Computed values

Crystal & Space group & System & Functional & Remark & Result \\
\hline
rubidium copper tantalum selenide Rb$_2$CuTaSe$_4$ & Fddd & cobalt-for-tantalum substitution & HSE06 hybrid DFT & - & ε(0/+1) − E$_v$ 0.02 eV; E$_c$ − ε(0/+1) 2.88 eV; ε(-1/0) − E$_v$ 0.81 eV; E$_c$ − ε(-1/0) 2.10 eV; ε(-2/-1) − E$_v$ 1.99 eV; E$_c$ − ε(-2/-1) 0.91 eV \\
InAlP2 & I-42d & interstitial H & DD-RSH-CAM & - & ε(-1/+1) − E$_v$ 1.52 eV; E$_c$ − ε(-1/+1) 0.95 eV \\
CdSbP & C2 & As on P's site, in the growth that favours it most & r2SCAN+rVV10 with HSE06 band edges & - & formation energy E$_f$ of the defect with charge 0 for a Fermi level at the top of the valence band -0.07 eV \\
barium zinc tin sulfide BaZnSnS$_4$ & Fdd2 & potassium-for-barium substitution, 8a site, fractional coordinates 0, 0, 0.5, growth limit where the defect forms most readily & r2SCAN+rVV10 with HSE06 band edges & further charges may be stable & formation energy E$_f$ of the defect with charge 0 for a Fermi level at the top of the valence band 1.29 eV; formation energy E$_f$ of the defect with charge -1 for a Fermi level at the top of the valence band 1.89 eV \\
zinc-blende GaAs & F-43m & As on Ga's site next to In on Ga's site & r2SCAN meta-GGA & - & ε(+1/+2) − E$_v$ 0.22 eV; ε(0/+1) − E$_v$ 0.61 eV \\
strontium zirconium fluoride SrZrF$_6$ & Cmme & strontium interstitial & r2SCAN with HSE06 band edges & further charges may be stable & number of unpaired electrons (q = +2) 0.00; number of unpaired electrons (q = +1) 1; number of unpaired electrons (q = 0) 0.00 \\
Mg(H$_2$SO$_4$)$_2$(HSO$_4$)$_2$ & P2$_1$/c & (010) face, terminated by 2 H (out of H$_2$O), with O (out of H$_2$O) and O beneath, from the bulk band edges & r2SCAN+rVV10 & - & E$_{vac}$ − E$_{CBM}$ 1.4 eV \\
ordered CdTe$_{0.5}$Se$_{0.5}$ & P3m1 & (10-12) face, terminated by half a layer of Cd, with Se beneath, from the bulk band edges & HSE06 hybrid DFT & - & E$_{vac}$ − E$_{CBM}$ 4.9 eV \\
ThSiSe & I4/mmm & - & r2SCAN meta-GGA & - & DOS(E$_F$) (with SOC) 0.13 per eV per atom \\
ZrSiO$_4$ & I4$_1$/amd & interstitial tin ($\mathrm{Sn_{i}}$) diffusion, zircon-type, net charge 0 & r2SCAN meta-GGA & - & E$_m$ along [0 0 1] 0.43 eV; upper bound for the barrier height of long-range 3-D migration 1.86 eV \\
AuSeO$_3$ & P-1 & chlorine-for-oxygen substitution, 2i Wyckoff site with reduced coordinates (0.39, 0.06, 0.82) & r2SCAN+rVV10 with HSE06 band edges & further charges may be stable & number of unpaired electrons (q = +1) 0.00; number of unpaired electrons (q = 0) 1; number of unpaired electrons (q = -1) 0.00 \\
A-type Y$_2$O$_3$ & - & neutral oxygen vacancy, 1a position, fractional coordinates 0, 0, 0, oxygen-rich environment & r2SCAN meta-GGA & - & defect formation energy (no ionic relaxation) 6.76 eV; change in total magnetic moment 0.0 μ_B \\
rutile MgF2 & P42/mnm & Ho on Mg's site, in the growth that favours it most & r2SCAN with HSE06 band edges & further charges may be stable & formation energy E$_f$ of the defect with charge +1 for a Fermi level at the top of the valence band -5.78 eV \\
chalcopyrite AgAlS2 & I-42d & S on Al's site & HSE06 hybrid DFT & - & ε(0/+1) − E$_v$ 0.49 eV; E$_c$ − ε(0/+1) 2.66 eV; ε(-1/0) − E$_v$ 1.37 eV; E$_c$ − ε(-1/0) 1.79 eV; ε(-3/-1) − E$_v$ 2.53 eV; E$_c$ − ε(-3/-1) 0.62 eV \\
LiCa$_2$C$_3$H & P4/mbm & calcium vacancy, in the growth environment that most promotes this defect & r2SCAN with HSE06 band edges & further charges may be stable & formation energy E$_f$ of the defect with charge -2 for a Fermi level at the top of the valence band 3.03 eV \\
zinc indium tin antimonide ZnIn$_2$SnSb$_4$ & I-42m & (110) face, Sb-terminated, with 2 In beneath, from the bulk band edges & r2SCAN+rVV10 & - & E$_{vac}$ − E$_{CBM}$ 4.5 eV \\
titanium iridium germanide TiIrGe & Pnma & (001) face, Ti-terminated, with Ge beneath & r2SCAN meta-GGA & - & change in distance of the outermost Ti atoms from the slab midplane on relaxation -0.18 Å \\
petedunnite (CaZnSi2O6) & C2/c & (110) surface, ending in O over Zn & r2SCAN meta-GGA & - & change in distance of the outermost O atoms from the slab midplane on relaxation 0.02 Å \\
xenotime YPO$_4$ & - & (101) face, Y-terminated, with 2 O beneath & r2SCAN meta-GGA & - & energy of filled surface states above the top of the valence band 0.38 eV; isotropic surface stress f (tensile positive) 1.0 N/m \\
ordered Cd$_{0.125}$Zn$_{0.875}$Se & F-43m & zinc interstitial, in the growth environment that most promotes this defect & r2SCAN with HSE06 band edges & further charges may be stable & formation energy E$_f$ of the defect with charge +2 for a Fermi level at the top of the valence band -0.81 eV; formation energy E$_f$ of the defect with charge 0 for a Fermi level at the top of the valence band 3.41 eV \\
lanthanum bismuth oxide La$_4$Bi$_2$O$_9$ & P1 & lanthanum vacancy, site 1a: 0.05 0.68 0.36 & HSE06 hybrid DFT & - & ε(-3/0) − E$_v$ 1.60 eV; E$_c$ − ε(-3/0) 2.01 eV \\
Na$_2$BeGeO$_4$ & P2$_1$/c & (102) face, NaO-terminated, with Na beneath & r2SCAN meta-GGA & - & specific surface energy 0.8 J m⁻² \\
alpha-GeTe & - & nitrogen in an interstitial position & r2SCAN+rVV10 with HSE06 band edges & - & number of unpaired electrons (q = 0) 1; number of unpaired electrons (q = -1) 0.00; number of unpaired electrons (q = -3) 0.00 \\
barium lanthanum tantalum oxide Ba$_2$LaTaO$_6$ & P2$_1$/c & barium vacancy & r2SCAN with HSE06 band edges & further charges may be stable & ZPL of the conduction-band-to-defect transition (initial charge state -1) 3.99 eV; E$_{rel}$ (e⁻ capture at q = -1) 1.44 eV; mean phonon energy E$_{ph}$ for capture of an electron by the -1 charge state 54 meV; Huang–Rhys factor S (lower bound, electron capture, q = -1) 26.7; classical barrier for electron capture by multiphonon emission at a center of charge -1 1.12 eV; free-to-bound emission peak (radiative electron capture, initial q = -1) 2.54 eV \\